Relaxed structures from a DFT study of these cases:
- N on O's site with added H near the interface of amorphous SiO2 on amorphous InGaZnO4
- N on O's site near the interface of amorphous SiO2 on amorphous InGaZnO4

They can include metastable forms and reference structures, such as a clean host or a free molecule. Learned potentials proposed many of the starting structures, and made any amorphous part.

A periodic cell (Ga20HIn20NO149Si35Zn20, charge +2), relaxed in r2SCAN:
246
Lattice="11 0 0 0 11 0 0 0 26.3236" pbc="T T T"
O 6.877 4.543 0.003
Si 9.321 10.093 0.108
O 4.732 10.277 0.127
O 7.628 9.966 0.17
O 6.721 1.893 0.424
O 9.75 0.556 0.519
O 1.555 7.47 0.525
Zn 8.833 2.161 0.632
O 4.644 3.752 0.595
Zn 0.449 5.789 0.585
Ga 6.289 0.153 0.732
O 2.163 2.496 0.749
O 2.07 10.4 0.831
In 5.406 5.804 0.919
O 9.539 6.024 1.008
O 6.609 7.503 1.183
O 10.007 9.034 1.166
In 8.612 7.586 1.879
Ga 0.942 8.746 1.871
Zn 3.029 3.873 1.971
In 1.911 1.002 2.208
O 9.073 3.238 2.216
O 1.089 4.737 2.196
O 6.09 10.796 2.508
O 4.334 5.418 2.693
Zn 4.655 9.377 2.666
O 2.768 8.459 2.823
Ga 10.725 3.621 2.877
O 0.016 7.499 3.086
O 6.039 2.857 3.188
O 0.759 10.244 3.168
O 3.539 10.935 3.33
O 0.488 2.03 3.359
O 3.179 2.546 3.457
Zn 7.889 2.5 3.505
Zn 3.712 7.001 3.744
O 8.188 8.555 3.679
Ga 5.59 4.531 3.788
O 7.052 5.648 3.934
Zn 0.859 5.925 3.862
Zn 7.447 10.3 3.856
In 5.06 1.215 4.003
Ga 2.292 9.82 4.135
O 8.586 0.839 4.259
O 5.178 8.241 4.278
O 10.41 4.545 4.518
In 10.68 0.611 4.665
In 10.002 8.189 4.771
O 2.449 6.159 4.946
Zn 6.875 7.421 4.883
Ga 2.591 2.218 5.178
O 6.221 10.908 5.292
O 1.774 0.577 5.427
In 8.448 4.951 5.378
O 4.81 4.593 5.459
O 7.341 3.163 5.6
O 2.673 9.024 5.715
O 10.504 9.868 5.787
O 4.293 1.886 5.934
O 8.632 6.972 5.866
Zn 5.08 9.33 5.966
O 0.216 7.04 6.121
O 10.14 1.878 6.325
O 1.915 3.565 6.305
Zn 10.914 3.682 6.322
Ga 3.202 4.992 6.284
In 7.942 1.226 6.363
Ga 1.936 7.52 6.484
Ga 5.687 3.519 6.736
O 6.262 7.963 6.954
O 9.484 4.784 7.309
In 2.066 10.503 7.254
O 3.065 6.409 7.441
Ga 10.019 6.652 7.508
O 6.193 1.85 7.629
O 4.301 10.154 7.566
O 8.148 10.565 7.616
Ga 4.573 0.976 7.669
O 6.621 4.921 7.687
Zn 10.035 9.862 7.66
O 4.058 3.926 7.907
Ga 7.537 8.847 7.94
O 1.613 8.649 8.196
O 2.815 1.266 8.276
Zn 10.418 1.689 8.316
Zn 5.653 6.601 8.318
O 9.242 8.147 8.313
Ga 2.448 3.059 8.441
O 0.361 0.019 8.458
O 8.561 2.228 8.489
Ga 8.006 4.035 8.605
O 0.608 3.26 8.757
O 0.378 6.18 8.785
Ga 6.929 1.417 9.413
In 2.303 6.965 9.384
O 4.386 7.628 9.475
Ga 10.793 4.684 9.644
O 5.133 0.682 9.693
O 6.87 9.025 9.669
Zn 4.922 4.128 9.82
In 4.797 9.601 9.751
O 6.7 3.262 9.933
O 8.959 4.935 9.943
Zn 0.951 9.626 9.922
O 3.205 3.074 10.244
O 6.239 6.024 10.455
O 3.454 5.599 10.583
O 2.856 10.122 10.715
O 10.326 10.29 10.767
O 7.768 0.656 10.921
In 3.177 1.136 10.874
In 8.412 9.49 10.964
O 1.39 8.035 11.079
Ga 7.913 5.857 11.215
O 0.562 4.974 11.307
Ga 4.756 6.76 11.297
O 9.82 2.567 11.377
Zn 2.414 4.266 11.537
Ga 10.559 0.893 11.681
O 8.935 7.317 11.7
In 7.788 2.69 11.792
O 1.272 1.56 11.86
O 4.744 8.519 12.035
O 5.726 2.471 12.281
In 0.175 6.895 12.334
Zn 10.724 3.804 12.615
O 7.597 4.663 12.599
In 2.671 9.002 12.712
O 7.596 9.373 12.937
O 3.624 1.073 12.98
O 4.53 5.74 13.076
O 9.892 0.066 13.27
O 2.179 6.928 13.399
Si 5.113 1.515 13.48
O 2.402 4.206 13.451
Ga 5.706 9.182 13.542
O 5.946 0.111 13.603
Zn 7.904 0.205 13.59
O 10.297 5.453 13.611
O 10.5 8.457 13.581
In 5.86 4.211 13.694
Zn 8.566 7.862 13.68
O 1.356 10.344 13.77
In 1.819 1.722 13.927
O 8.197 2.081 13.946
Si 3.062 5.643 13.895
O 10.843 2.615 14.103
Si 10.809 9.953 14.078
O 6.355 7.657 14.435
O 4.011 9.307 14.494
O 5.126 2.546 14.708
Si 9.435 2.532 14.926
Si 9.742 5.454 15.148
N 8.613 6.72 15.26
O 9.063 4.015 15.461
O 6.359 5.197 15.511
O 3.403 5.667 15.488
Si 6.96 6.754 15.63
O 10.263 10.055 15.608
O 2.152 2.055 15.861
O 0 5.646 16.135
Si 4.011 9.757 16.076
O 9.659 1.549 16.179
H 5.91 4.726 16.249
O 5.336 10.663 16.258
O 2.706 10.579 16.532
O 7.847 10.755 16.52
Si 9.451 0.011 16.633
O 4.553 3.874 17.027
Si 3.506 5.127 17.017
Si 2.436 1.095 17.101
O 6.536 7.255 17.087
O 4.196 8.503 17.061
Si 6.465 0.215 17.26
O 6.3 1.825 17.39
O 2.033 4.797 17.588
Si 0.538 5.447 17.637
Si 4.972 2.59 17.944
Si 5.146 7.519 17.909
O 3.737 1.562 17.966
O 4.273 6.167 18
O 1.207 1.091 18.14
O 9.956 10.757 18.13
O 0.62 6.936 18.267
O 10.533 4.519 18.501
O 6.359 10.578 18.742
Si 10.909 0.737 19.012
O 10.008 2.049 19.315
O 5.667 8.111 19.322
O 5.348 3.145 19.416
O 2.595 8.079 19.637
Si 1.145 7.354 19.728
Si 10.299 3.559 19.789
Si 5.795 9.634 19.924
O 0.349 0.02 20.376
O 3.099 4.01 20.42
O 4.273 9.979 20.368
O 0.134 8.388 20.454
O 1.302 6.01 20.6
O 0.633 3.491 20.686
Si 4.678 3.875 20.682
O 9.089 4.119 20.732
O 5.229 5.389 20.874
Si 3.292 8.815 20.912
Si 1.75 4.551 21.105
Si 0.573 9.718 21.29
O 6.674 9.775 21.262
O 2.119 9.537 21.75
O 4.041 7.673 21.797
O 4.942 3.028 22.029
Si 5 6.411 22.108
Si 8.804 3.958 22.318
O 6.472 6.948 22.459
O 7.517 3.029 22.567
O 10.736 9.877 22.638
O 1.921 4.669 22.701
Si 6.684 10.363 22.795
O 6.012 0.834 22.867
O 8.884 8.043 22.887
Si 6.075 2.429 23.008
O 10.144 3.404 23.031
O 8.532 5.399 23.086
O 8.257 10.602 23.139
Si 7.844 6.881 23.264
O 4.366 5.549 23.355
Si 9.398 9.503 23.41
Si 2.914 5.033 23.907
O 6.003 9.371 23.852
O 5.745 2.874 24.537
Si 10.567 3.41 24.599
O 2.341 6.322 24.728
O 0.734 2.324 24.847
O 2.965 3.678 24.813
O 7.568 6.934 24.875
O 9.734 9.493 24.986
O 2.83 9.069 25.089
O 2.989 0.899 25.164
O 10.898 4.904 25.194
Si 2.245 2.349 25.45
O 9.132 3.145 25.356
In 8.706 5.254 25.634
In 6.158 8.454 25.642
Si 2.746 7.551 25.703
Si 3.139 10.448 25.921
Si 5.94 3.206 26.104
O 4.302 7.258 26.176

A periodic cell (Ga20HIn20NO149Si35Zn20), relaxed in r2SCAN:
246
Lattice="11 0 0 0 11 0 0 0 26.3236" pbc="T T T"
O 6.872 4.552 0.005
Si 9.322 10.086 0.098
O 4.759 10.303 0.062
O 7.628 9.97 0.159
O 9.758 0.558 0.445
O 6.723 1.897 0.417
O 1.549 7.483 0.525
Zn 8.844 2.158 0.635
O 4.639 3.755 0.587
Zn 0.446 5.791 0.604
Ga 6.293 0.158 0.737
O 2.164 2.508 0.741
O 2.111 10.434 0.822
In 5.404 5.809 0.938
O 9.539 6.04 0.998
O 6.628 7.493 1.167
O 10.003 9.041 1.167
In 8.627 7.587 1.906
Ga 0.938 8.725 1.912
Zn 3.011 3.884 1.992
In 1.923 1.006 2.214
O 9.061 3.247 2.204
O 1.077 4.74 2.201
O 6.085 10.775 2.499
O 4.327 5.408 2.694
Zn 4.657 9.367 2.724
O 2.747 8.456 2.837
Ga 10.712 3.615 2.88
O 10.984 7.482 3.09
O 6.026 2.842 3.171
O 0.761 10.243 3.151
O 0.465 2.013 3.329
O 3.543 10.929 3.336
O 3.161 2.537 3.451
Zn 7.885 2.494 3.503
O 8.181 8.548 3.687
Ga 5.589 4.513 3.792
Zn 3.694 6.995 3.764
O 7.05 5.631 3.919
Zn 0.826 5.916 3.917
Zn 7.44 10.293 3.876
In 5.068 1.202 4.021
O 8.583 0.83 4.245
Ga 2.279 9.838 4.159
O 5.168 8.215 4.285
O 10.399 4.531 4.517
In 10.67 0.613 4.673
In 9.985 8.181 4.797
O 2.448 6.131 4.941
Zn 6.865 7.4 4.899
Ga 2.597 2.208 5.185
O 6.2 10.886 5.294
O 1.781 0.562 5.406
In 8.436 4.937 5.388
O 4.808 4.582 5.457
O 7.325 3.15 5.582
O 2.679 9.007 5.714
O 10.562 9.85 5.779
O 4.296 1.881 5.929
O 8.626 6.954 5.861
Zn 5.076 9.31 5.992
O 0.222 7.003 6.103
O 10.131 1.876 6.31
O 1.911 3.559 6.286
Ga 3.2 4.986 6.29
In 7.953 1.233 6.372
Zn 10.912 3.664 6.351
Ga 1.922 7.527 6.526
Ga 5.679 3.51 6.748
O 6.262 7.947 6.967
O 9.48 4.768 7.297
In 2.06 10.489 7.263
O 3.054 6.393 7.447
Ga 10.033 6.623 7.512
O 8.188 10.524 7.533
O 6.19 1.838 7.63
O 4.288 10.143 7.585
Ga 4.572 0.961 7.682
O 6.634 4.91 7.675
Zn 10.067 9.839 7.669
O 4.05 3.911 7.898
Ga 7.552 8.839 7.927
O 2.811 1.266 8.24
O 1.607 8.617 8.181
Zn 10.41 1.663 8.327
O 9.251 8.123 8.291
O 0.378 0.011 8.44
Ga 2.438 3.045 8.438
Zn 5.713 6.609 8.383
O 8.543 2.208 8.487
Ga 8.004 4.022 8.615
O 0.598 3.255 8.719
O 0.395 6.151 8.773
Ga 6.911 1.426 9.446
In 2.32 6.949 9.404
O 4.385 7.635 9.489
O 6.88 9.067 9.645
O 5.114 0.694 9.695
Ga 10.811 4.663 9.661
Zn 4.896 4.105 9.829
In 4.804 9.605 9.78
O 6.679 3.281 9.928
O 8.976 4.931 9.926
Zn 0.957 9.626 9.954
O 3.176 3.056 10.232
O 6.311 6.117 10.437
O 3.536 5.561 10.575
O 2.867 10.124 10.735
O 10.303 10.296 10.741
O 7.749 0.661 10.938
In 3.165 1.135 10.903
In 8.405 9.488 10.988
O 1.434 8.011 11.083
Ga 7.97 5.886 11.214
O 9.823 2.585 11.347
O 0.62 4.966 11.287
Ga 4.797 6.764 11.311
Ga 10.531 0.9 11.649
Zn 2.453 4.263 11.556
O 9.018 7.336 11.644
In 7.801 2.697 11.797
O 1.257 1.539 11.854
O 4.757 8.52 12.05
O 5.73 2.501 12.288
In 0.207 6.876 12.328
Zn 10.751 3.799 12.618
O 7.609 4.679 12.568
In 2.676 8.998 12.726
O 7.581 9.318 12.945
O 3.622 1.132 12.993
O 4.574 5.75 13.084
O 9.894 0.069 13.251
O 2.219 6.934 13.409
Zn 7.893 0.196 13.538
Si 5.125 1.538 13.489
O 2.446 4.218 13.46
O 5.933 0.12 13.584
O 10.332 5.463 13.596
O 10.578 8.476 13.564
Ga 5.712 9.182 13.581
In 5.914 4.222 13.725
Zn 8.657 7.861 13.665
O 1.369 10.385 13.792
In 1.791 1.672 13.938
O 8.207 2.083 13.927
Si 3.102 5.653 13.899
O 10.859 2.599 14.121
Si 10.818 9.978 14.063
O 3.955 9.373 14.488
O 5.172 2.552 14.731
O 6.177 7.775 14.656
Si 9.434 2.551 14.91
Si 9.7 5.502 15.107
N 8.578 6.742 15.211
O 9.053 4.035 15.421
O 6.357 5.24 15.519
O 3.415 5.673 15.499
O 10.26 10.082 15.595
Si 6.977 6.815 15.653
O 2.185 1.999 15.87
O 10.974 5.64 16.113
Si 4.006 9.746 16.076
O 9.624 1.574 16.186
H 5.951 4.771 16.271
O 5.305 10.698 16.256
O 7.833 10.753 16.526
Si 9.434 0.029 16.611
O 2.701 10.524 16.623
Si 3.498 5.132 17.023
O 4.264 8.488 17.041
Si 2.446 1.062 17.125
O 4.523 3.865 17.054
Si 6.449 0.219 17.249
O 6.596 7.167 17.191
O 6.298 1.828 17.41
O 2.017 4.813 17.586
Si 0.515 5.453 17.598
Si 5.181 7.491 17.91
O 3.738 1.543 18.003
Si 4.961 2.583 17.951
O 4.253 6.17 18.021
O 9.947 10.769 18.113
O 1.212 1.097 18.168
O 0.597 6.939 18.253
O 10.525 4.529 18.497
O 6.343 10.569 18.732
Si 10.896 0.738 19.002
O 10.003 2.054 19.319
O 5.637 8.106 19.348
O 5.347 3.134 19.428
O 2.575 8.105 19.612
Si 1.136 7.357 19.701
Si 10.292 3.568 19.774
Si 5.78 9.633 19.915
O 0.307 0.012 20.376
O 3.09 3.988 20.436
O 0.121 8.376 20.449
O 4.263 9.993 20.376
O 1.324 6.022 20.583
O 0.618 3.509 20.688
Si 4.673 3.866 20.684
O 9.079 4.118 20.723
O 5.211 5.386 20.868
Si 3.277 8.823 20.892
Si 1.745 4.561 21.099
Si 0.554 9.71 21.28
O 6.665 9.79 21.252
O 2.103 9.542 21.735
O 4.016 7.673 21.779
O 4.945 3.028 22.037
Si 4.983 6.417 22.092
Si 8.8 3.957 22.308
O 6.457 6.952 22.436
O 7.521 3.014 22.561
O 10.732 9.855 22.639
O 1.908 4.696 22.696
Si 6.684 10.359 22.789
O 6.012 0.831 22.884
O 8.867 8.034 22.863
Si 6.078 2.428 23.014
O 10.141 3.417 23.028
O 8.511 5.399 23.061
O 8.258 10.597 23.13
Si 7.824 6.877 23.248
O 4.355 5.561 23.345
Si 9.388 9.485 23.405
O 6.014 9.35 23.836
Si 2.902 5.056 23.904
O 5.752 2.886 24.537
Si 10.562 3.43 24.599
O 2.34 6.35 24.721
O 0.733 2.344 24.838
O 2.958 3.699 24.804
O 7.551 6.927 24.856
O 9.715 9.449 24.98
O 2.99 0.923 25.136
O 2.833 9.085 25.085
O 10.9 4.922 25.189
Si 2.243 2.367 25.447
O 9.128 3.163 25.352
In 8.699 5.264 25.643
In 6.159 8.463 25.649
Si 2.744 7.572 25.71
Si 3.156 10.474 25.905
Si 5.94 3.212 26.11
O 4.297 7.269 26.185

A periodic cell (Ga20HIn20NO149Si35Zn20), relaxed in r2SCAN:
246
Lattice="11 0 0 0 11 0 0 0 26.3236" pbc="T T T"
O 4.766 10.308 0.049
Si 9.321 10.091 0.105
O 7.628 9.974 0.174
O 9.76 0.563 0.449
O 6.726 1.901 0.408
O 1.555 7.487 0.521
Zn 8.847 2.167 0.624
O 4.647 3.76 0.573
Zn 0.45 5.793 0.598
Ga 6.291 0.165 0.737
O 2.175 2.517 0.736
O 2.122 10.443 0.821
In 5.407 5.809 0.927
O 9.542 6.046 0.985
O 6.63 7.493 1.159
O 10.007 9.046 1.173
In 8.626 7.588 1.896
Ga 0.938 8.725 1.91
Zn 3.014 3.889 1.988
In 1.926 1.012 2.209
O 9.062 3.251 2.2
O 1.076 4.743 2.201
O 6.077 10.78 2.5
O 4.329 5.41 2.69
Zn 4.654 9.37 2.73
O 2.752 8.458 2.837
Ga 10.711 3.618 2.878
O 10.989 7.482 3.091
O 0.761 10.244 3.148
O 6.022 2.842 3.173
O 0.465 2.015 3.325
O 3.54 10.933 3.345
O 3.157 2.542 3.452
Zn 7.882 2.501 3.495
O 8.179 8.548 3.679
Ga 5.587 4.514 3.793
Zn 3.694 6.995 3.765
O 7.048 5.63 3.922
Zn 0.827 5.914 3.917
Zn 7.442 10.296 3.866
In 5.067 1.204 4.027
O 8.579 0.837 4.237
Ga 2.275 9.839 4.159
O 5.168 8.217 4.296
O 10.398 4.529 4.521
In 10.663 0.617 4.666
In 9.981 8.18 4.791
O 2.449 6.129 4.944
Zn 6.868 7.403 4.896
Ga 2.587 2.205 5.183
O 6.21 10.889 5.295
O 1.765 0.562 5.41
In 8.434 4.936 5.394
O 4.807 4.577 5.46
O 7.321 3.152 5.584
O 2.66 9.008 5.716
O 10.523 9.859 5.775
O 4.28 1.871 5.931
O 8.62 6.954 5.857
Zn 5.09 9.314 6
O 0.216 7.008 6.103
O 10.124 1.872 6.314
O 1.908 3.555 6.295
Ga 3.2 4.984 6.292
In 7.946 1.23 6.367
Zn 10.903 3.662 6.358
Ga 1.916 7.525 6.53
Ga 5.683 3.518 6.757
O 6.264 7.957 6.993
O 9.48 4.775 7.307
In 2.046 10.488 7.265
O 3.042 6.386 7.453
Ga 10.028 6.63 7.511
O 6.181 1.84 7.624
O 4.279 10.146 7.581
O 8.161 10.546 7.577
Ga 4.559 0.968 7.684
O 6.639 4.913 7.681
Zn 10.043 9.851 7.664
O 4.051 3.91 7.903
Ga 7.546 8.847 7.966
O 2.793 1.264 8.248
O 1.607 8.616 8.185
Zn 10.398 1.663 8.335
O 9.249 8.129 8.289
Ga 2.427 3.051 8.424
Zn 5.727 6.601 8.393
O 0.36 0.004 8.452
O 8.535 2.219 8.489
Ga 7.998 4.027 8.637
O 0.586 3.257 8.719
O 0.394 6.16 8.775
Ga 6.908 1.421 9.429
In 2.322 6.946 9.408
O 4.386 7.624 9.492
O 5.096 0.698 9.686
Ga 10.802 4.672 9.653
O 6.871 9.063 9.685
In 4.79 9.607 9.759
O 6.666 3.272 9.935
Zn 4.884 4.083 9.864
O 8.972 4.942 9.942
Zn 0.914 9.617 9.949
O 3.152 3.058 10.226
O 6.322 6.113 10.447
O 3.536 5.558 10.615
O 2.852 10.113 10.722
O 10.28 10.299 10.78
O 7.708 0.658 10.934
In 3.114 1.129 10.875
O 1.417 8.011 11.074
In 8.366 9.533 11.051
O 0.603 4.958 11.29
Ga 7.965 5.869 11.259
Ga 4.808 6.757 11.303
O 9.769 2.566 11.368
Zn 2.427 4.248 11.56
Ga 10.509 0.903 11.688
O 8.989 7.352 11.676
In 7.746 2.678 11.824
O 1.232 1.559 11.859
O 4.762 8.524 12.034
O 5.697 2.574 12.344
In 0.214 6.874 12.33
Zn 10.671 3.81 12.602
O 7.618 4.657 12.606
In 2.659 8.999 12.704
O 3.596 1.117 12.96
O 7.575 9.333 13.061
O 4.638 5.815 13.173
O 9.875 0.066 13.295
O 2.232 6.92 13.378
O 5.927 0.149 13.527
Si 5.081 1.55 13.476
O 2.504 4.205 13.459
Ga 5.698 9.255 13.521
O 10.339 5.476 13.602
O 10.604 8.481 13.579
Zn 7.892 0.203 13.747
Zn 8.702 7.858 13.67
O 1.381 10.394 13.772
In 1.801 1.724 13.942
Si 3.119 5.65 13.91
O 8.188 2.107 13.999
In 6.019 4.155 13.969
O 10.85 2.618 14.107
H 5.433 6.916 14.06
Si 10.84 9.985 14.082
O 6.083 7.559 14.477
O 3.992 9.326 14.469
O 5.106 2.461 14.782
Si 9.453 2.577 14.943
Si 9.716 5.53 15.118
N 8.577 6.761 15.208
O 9.085 4.063 15.45
O 3.389 5.706 15.506
O 6.301 5.226 15.635
O 10.315 10.093 15.625
Si 6.982 6.658 15.665
O 2.117 1.981 15.898
O 10.992 5.696 16.11
Si 4.006 9.71 16.066
O 9.677 1.591 16.206
O 5.35 10.6 16.23
O 7.857 10.792 16.436
O 2.697 10.506 16.548
Si 9.463 0.045 16.618
O 4.341 3.748 17.05
Si 3.54 5.13 17.017
O 4.195 8.448 17.039
Si 2.438 1.021 17.122
O 6.616 7.39 17.063
Si 6.468 0.201 17.215
O 6.274 1.798 17.375
O 2.04 4.941 17.62
Si 0.524 5.515 17.603
Si 4.925 2.543 17.921
Si 5.213 7.5 17.865
O 3.755 1.427 17.997
O 4.392 6.121 17.988
O 9.904 10.778 18.138
O 1.219 1.006 18.184
O 0.531 6.996 18.275
O 10.544 4.552 18.478
O 6.415 10.541 18.695
Si 10.884 0.732 19.021
O 10.024 2.076 19.296
O 5.671 8.097 19.313
O 5.33 3.103 19.396
O 2.57 8.115 19.591
Si 1.126 7.381 19.709
Si 10.31 3.591 19.753
Si 5.821 9.623 19.881
O 4.298 9.988 20.322
O 0.261 0.03 20.418
O 3.104 4.009 20.431
O 0.133 8.396 20.487
O 1.328 6.038 20.576
O 0.633 3.523 20.671
Si 4.688 3.86 20.654
O 9.098 4.136 20.71
O 5.245 5.374 20.85
Si 3.3 8.835 20.853
Si 1.756 4.578 21.086
O 6.687 9.788 21.231
Si 0.578 9.73 21.306
O 4.035 7.676 21.737
O 2.145 9.583 21.703
O 4.962 3.023 22.012
Si 4.998 6.417 22.06
Si 8.816 3.968 22.293
O 6.469 6.958 22.418
O 7.537 3.025 22.544
O 1.908 4.707 22.687
O 10.79 9.842 22.691
Si 6.718 10.364 22.765
O 6.044 0.834 22.869
O 8.886 8.039 22.858
Si 6.096 2.433 22.993
O 10.154 3.427 23.018
O 8.523 5.406 23.055
O 8.297 10.602 23.091
Si 7.834 6.886 23.234
O 4.359 5.572 23.318
Si 9.412 9.486 23.406
O 6.058 9.359 23.824
Si 2.91 5.066 23.887
O 5.767 2.892 24.518
Si 10.571 3.438 24.589
O 2.352 6.356 24.713
O 0.742 2.353 24.834
O 2.968 3.709 24.792
O 7.555 6.934 24.843
O 9.7 9.448 24.988
O 2.998 0.931 25.131
O 2.836 9.092 25.081
O 10.908 4.93 25.182
O 9.138 3.169 25.343
Si 2.254 2.378 25.439
In 8.705 5.272 25.626
In 6.168 8.469 25.638
Si 2.75 7.578 25.704
Si 3.162 10.482 25.898
Si 5.948 3.217 26.092
O 4.303 7.277 26.18
O 6.881 4.555 26.318

A periodic cell (Ga20HIn20NO149Si35Zn20), relaxed in r2SCAN:
246
Lattice="11 0 0 0 11 0 0 0 26.3236" pbc="T T T"
O 6.877 4.547 0.009
Si 9.315 10.087 0.094
O 4.744 10.303 0.081
O 7.621 9.97 0.169
O 9.752 0.562 0.429
O 6.716 1.897 0.407
O 1.553 7.483 0.521
Zn 8.838 2.163 0.613
O 4.635 3.757 0.569
Zn 0.446 5.796 0.584
Ga 6.285 0.16 0.735
O 2.162 2.51 0.733
O 2.092 10.429 0.821
In 5.406 5.807 0.926
O 9.54 6.044 0.989
O 6.631 7.49 1.161
O 10.006 9.052 1.168
In 8.63 7.593 1.898
Ga 0.943 8.742 1.896
Zn 3.016 3.886 1.978
In 1.921 1.013 2.209
O 9.064 3.244 2.191
O 1.08 4.744 2.187
O 6.088 10.79 2.504
O 4.33 5.412 2.687
Zn 4.659 9.38 2.714
O 2.753 8.467 2.83
Ga 10.713 3.62 2.864
O 10.993 7.494 3.083
O 6.033 2.849 3.177
O 0.764 10.253 3.154
O 0.468 2.022 3.328
O 3.543 10.944 3.33
Zn 7.89 2.492 3.491
O 3.167 2.553 3.456
O 8.187 8.558 3.682
Ga 5.59 4.522 3.789
Zn 3.704 7.004 3.753
O 7.051 5.64 3.915
Zn 0.838 5.923 3.89
Zn 7.443 10.303 3.877
In 5.069 1.213 4.025
Ga 2.284 9.845 4.151
O 8.587 0.84 4.253
O 5.172 8.23 4.28
O 10.402 4.541 4.501
In 10.676 0.622 4.674
In 9.993 8.186 4.79
O 2.45 6.145 4.933
Zn 6.871 7.415 4.889
Ga 2.605 2.224 5.19
O 6.204 10.902 5.298
O 1.787 0.58 5.413
In 8.441 4.946 5.373
O 4.811 4.595 5.456
O 7.325 3.163 5.597
O 2.692 9.026 5.71
O 10.57 9.855 5.775
O 4.304 1.898 5.943
O 8.631 6.96 5.854
Zn 5.079 9.328 5.993
O 0.231 7.011 6.105
O 10.14 1.887 6.312
O 1.913 3.574 6.295
Zn 10.914 3.675 6.325
Ga 3.203 5.002 6.283
In 7.954 1.243 6.38
Ga 1.932 7.542 6.509
Ga 5.676 3.517 6.747
O 6.265 7.962 6.96
O 9.486 4.774 7.286
In 2.071 10.507 7.264
O 3.088 6.423 7.431
Ga 10.043 6.627 7.51
O 8.194 10.528 7.534
O 4.292 10.158 7.596
Ga 4.581 0.972 7.707
O 6.193 1.856 7.655
O 6.618 4.921 7.693
Zn 10.073 9.845 7.662
O 4.053 3.936 7.904
Ga 7.556 8.842 7.933
O 1.609 8.63 8.169
O 2.818 1.283 8.263
Zn 10.422 1.681 8.326
Zn 5.647 6.619 8.332
O 9.259 8.126 8.289
O 0.382 0.021 8.439
Ga 2.449 3.068 8.446
O 8.55 2.221 8.487
Ga 8.01 4.032 8.603
O 0.612 3.261 8.759
O 0.409 6.154 8.777
In 2.332 6.978 9.388
Ga 6.923 1.449 9.472
O 4.398 7.648 9.487
O 5.126 0.703 9.722
Ga 10.814 4.676 9.673
O 6.895 9.069 9.656
Zn 4.927 4.136 9.837
In 4.816 9.612 9.811
O 8.978 4.963 9.902
Zn 0.964 9.637 9.945
O 6.707 3.3 9.96
O 3.197 3.075 10.242
O 6.277 6.073 10.473
O 3.521 5.589 10.551
O 2.855 10.139 10.741
O 10.319 10.301 10.752
In 3.136 1.151 10.899
O 7.767 0.698 10.96
In 8.412 9.523 10.995
O 1.427 8.018 11.075
Ga 7.96 5.93 11.165
O 0.596 4.99 11.324
O 9.84 2.589 11.357
Ga 4.784 6.746 11.357
Zn 2.495 4.301 11.552
Ga 10.522 0.895 11.665
O 9.025 7.348 11.65
In 7.827 2.75 11.835
O 1.237 1.592 11.91
O 4.754 8.526 12.039
In 0.154 6.895 12.297
O 5.793 2.64 12.398
Zn 0.002 3.637 12.595
O 7.797 4.768 12.631
In 2.67 8.965 12.726
O 7.606 9.378 12.932
O 3.64 1.195 12.96
O 4.527 5.702 13.073
H 9.101 5.139 13.174
O 9.908 0.074 13.275
O 2.347 4.217 13.446
O 2.154 6.904 13.399
O 5.93 0.157 13.543
Si 5.134 1.587 13.503
Zn 7.895 0.235 13.57
O 10.069 5.363 13.574
O 10.564 8.456 13.577
Ga 5.714 9.22 13.573
Zn 8.595 7.925 13.759
O 1.372 10.363 13.782
Si 3.064 5.63 13.899
In 1.826 1.615 13.998
O 8.242 2.116 13.957
In 5.961 4.252 13.97
Si 10.821 9.962 14.074
O 10.893 2.62 14.195
O 3.955 9.349 14.47
O 6.289 7.815 14.563
O 5.127 2.507 14.799
Si 9.46 2.551 14.968
Si 9.641 5.496 15.243
N 8.591 6.769 15.287
O 9.045 4.014 15.535
O 3.371 5.646 15.485
O 6.277 5.331 15.593
Si 6.936 6.791 15.648
O 10.278 10.058 15.607
O 2.167 1.971 15.924
O 0.035 5.62 16.052
Si 3.997 9.698 16.074
O 9.649 1.543 16.211
O 5.32 10.617 16.245
O 7.841 10.733 16.503
O 2.688 10.49 16.584
Si 9.438 10.997 16.627
Si 3.55 5.101 17.006
O 4.195 8.434 17.038
O 4.378 3.737 17.06
O 6.618 7.353 17.148
Si 6.45 0.174 17.24
Si 2.459 1.008 17.157
O 6.29 1.777 17.399
O 2.047 4.879 17.604
Si 0.545 5.468 17.575
Si 4.947 2.53 17.939
Si 5.197 7.482 17.886
O 3.771 1.42 18.032
O 4.35 6.113 17.991
O 9.938 10.741 18.131
O 1.228 1.025 18.203
O 0.546 6.959 18.225
O 10.54 4.526 18.446
O 6.362 10.524 18.724
Si 10.887 0.719 19.016
O 10.012 2.056 19.285
O 5.342 3.096 19.414
O 5.604 8.081 19.353
O 2.55 8.104 19.579
Si 10.302 3.573 19.733
Si 1.108 7.364 19.672
Si 5.774 9.607 19.907
O 0.26 0.018 20.414
O 3.099 4.008 20.428
O 0.102 8.38 20.436
O 4.257 9.982 20.363
O 1.3 6.024 20.549
O 0.626 3.511 20.652
Si 4.682 3.853 20.659
O 9.092 4.121 20.691
O 5.242 5.365 20.857
Si 3.266 8.809 20.86
Si 1.743 4.572 21.072
Si 0.543 9.7 21.285
O 6.652 9.774 21.251
O 3.992 7.645 21.745
O 2.099 9.53 21.712
O 4.942 3.019 22.022
Si 4.976 6.405 22.064
Si 8.801 3.956 22.274
O 6.437 6.963 22.433
O 7.526 3.007 22.526
O 1.891 4.711 22.675
O 10.745 9.82 22.662
Si 6.684 10.356 22.78
O 6.019 0.83 22.881
O 8.857 8.024 22.855
Si 6.083 2.429 22.992
O 10.14 3.422 23.007
O 8.497 5.393 23.031
O 8.263 10.588 23.113
Si 7.81 6.867 23.229
O 4.346 5.553 23.323
Si 9.383 9.47 23.402
O 6.014 9.361 23.844
Si 2.893 5.053 23.881
O 5.767 2.898 24.518
Si 10.554 3.433 24.579
O 2.342 6.342 24.717
O 0.722 2.345 24.832
O 2.948 3.693 24.782
O 7.543 6.914 24.841
O 9.69 9.432 24.982
O 2.979 0.918 25.137
O 2.83 9.083 25.083
O 10.892 4.925 25.174
O 9.12 3.167 25.332
Si 2.235 2.367 25.436
In 8.697 5.267 25.632
In 6.165 8.457 25.641
Si 2.746 7.567 25.702
Si 3.146 10.471 25.906
Si 5.94 3.214 26.093
O 4.3 7.268 26.177
